Calculated properties

Within PBEsol at r2SCAN's lattice, an O substitutional on N in beta-Si$_{3}$N$_{4}$ (charge +1, C3h symmetry, atom: the defect's O, with 3 Si as neighbours) is found to have a highest single-atom vibrational wavenumber with all other atoms frozen of 604 1/cm.
An O self-interstitial adjacent to a Zr substitutional on Si in alpha-quartz SiO$_{2}$ (P3$_{2}$21) (charge 0, C1 symmetry, atom: the defect's O, with 1 O and 1 Zr as neighbours) was studied in PBEsol at r2SCAN's lattice, where its highest single-atom vibrational wavenumber with all other atoms frozen equals 609 1/cm.
Within r2SCAN, the O interstitial adjacent to the O interstitial in 4H-SiC (P6$_{3}$mc) (4H polytype, charge 0, Cs symmetry, atom: the defect's O with the shorter distance to its nearest C, with 1 C and 1 Si as neighbours) is found to have a highest single-atom vibrational wavenumber with all other atoms frozen of 846 1/cm, a single-atom vibrational frequency along the axis of intermediate stiffness with all other atoms frozen of 698 1/cm and a single-atom vibrational frequency in the softest direction with all other atoms frozen of 455 1/cm.
Within r2SCAN, the H interstitial in monoclinic HfO$_{2}$ (charge -1, C1 symmetry, atom: the defect's H, with 3 Hf and 4 O as neighbours) is found to have a highest single-atom vibrational wavenumber with all other atoms frozen of 1523 1/cm, a single-atom vibrational frequency along the axis of intermediate stiffness with all other atoms frozen of 1385 1/cm and a single-atom vibrational frequency in the softest direction with all other atoms frozen of 928 1/cm.